When Nb5TaAsP5 in P1 is calculated with r2SCAN, the lattice constant a is 3.358 Å, the lattice constant b is 3.358 Å and the lattice constant c is 17.40 Å. We ran r2SCAN on ordered In1.5Al1.5N2P in P1 and found that its lattice constant a is 3.506 Å, its lattice constant b is 5.855 Å and its lattice constant c is 9.421 Å. When SnZn2AuSr in I4mm is calculated with r2SCAN, the lattice constant a is 4.481 Å and the lattice constant c is 11.28 Å. We ran PBEsol on Pd on the Ni site in NiBaO3 in P6_3mc (substitution level 1/6) and found that its lattice constant a is 5.596 Å, its lattice constant c is 4.886 Å, its mean distance from the doped site to its 6 nearest neighbours is 1.995 Å and its change in volume per atom is 2.298 %.